Computed values

| Compound | Case | Theory | Remark | ¹⁷O NMR quadrupolar coupling parameter C_Q [MHz] | ηQ |
|---|---|---|---|---|---|
| a-InGaZnO4 obtained at a quenching rate of 270 K ps⁻¹ | O atom (bonded to 2 In and 2 Ga; 3.95 Å from the defect) at interstitial H (charge -1; as H on metal; nearest metals Ga at 1.5 Å, Zn at 2.5 Å, In at 2.6 Å, Zn at 2.9 Å and In at 3.3 Å) | r²SCAN | such values missed their lab check; a learned potential made the glass; usually not the lowest form at this charge | 4.82 | 0.61 |